Computed values

Within r²SCAN, SrPb4SeS4 in Imm2 is found to have an average distance between S and its 6 nearest neighbours of 3.008 Å. Sr6S5Se in C2/m was studied in r²SCAN, where its average distance between S and its 6 nearest neighbours equals 3.032 Å. Within HSE06, Ca6SeS5 in C2/m is found to have an average distance between S and its 6 nearest neighbours of 2.861 Å. Ca2Mg4Te5S in C2/m was studied in PBEsol, where its average distance between S and its 6 nearest neighbours equals 2.786 Å and its average distance between Te and its 6 nearest neighbours equals 3.006 Å. Within r²SCAN, YTl2BiSe3S in Pm is found to have an average distance between S and its 6 nearest neighbours of 3.063 Å and an average distance between Se and its 6 nearest neighbours of 3.103 Å. CaPb4Se2S3 in C2/m was studied in r²SCAN, where its average distance between S and its 6 nearest neighbours equals 2.989 Å and its average distance between Se and its 6 nearest neighbours equals 3.039 Å. Within HSE06, PbSnSTe in P21/m is found to have an average distance between S and its 6 nearest neighbours of 3.008 Å. Within HSE06, Ba2SrTeS2 in Cm is found to have an average distance between S and its 6 nearest neighbours of 3.211 Å and an average distance between Te and its 6 nearest neighbours of 3.358 Å. Within r²SCAN, YSc2In3S6 in C2/m is found to have an average distance between S and its 6 nearest neighbours of 2.909 Å. Sn2Ge3Se2S3 in Cm was studied in PBEsol, where its average distance between S and its 6 nearest neighbours equals 2.806 Å. Sr6Te3S2Se in C2 was studied in r²SCAN, where its average distance between S and its 6 nearest neighbours equals 3.130 Å and its average distance between Te and its 6 nearest neighbours equals 3.286 Å. Eu4O4SeS in C2/m was studied in PBEsol, where its average distance between S and its 6 nearest neighbours equals 2.943 Å and its average distance between Se and its 6 nearest neighbours equals 2.963 Å. Within HSE06, Li2ThGeS4 in P2/m is found to have an average distance between S and its 6 nearest neighbours of 2.752 Å. Pb4Se2STe in Cm was studied in HSE06, where its average distance between S and its 6 nearest neighbours equals 3.024 Å and its average distance between Se and its 6 nearest neighbours equals 3.100 Å. Pb2Sn2S3Te in Cm was studied in HSE06, where its average distance between S and its 6 nearest neighbours equals 3.009 Å.